1. SnVTi2S4Se4, 2D slab: MACE-MPA-0 (machine-learned potential) (remark: doubtful: the cell and its end members may not have kept one structure) energy of mixing from TiSnS2Se2 and TiVS2Se2 as such sheets 38.43 meV/atom